Calculated properties

Task: estimate the r2SCAN+U result for Ni$_2$Si(P$_2$O$_7$)$_2$ in No. 15.
Answer: largest atomic moment 1.73 μB, magnetisation 0.00 T and lead of parallel spins over the best other order -1 meV per magnetic atom

Q: What does DFT-r2SCAN give for Sc$_3$MgC in No. 221?
A: The largest atomic moment is 0.15 μB, the magnetisation is 0.12 T, the size of the spin polarisation at Fermi level is 28 % and the lead of parallel spins over the best other order is 12 meV per magnetic atom.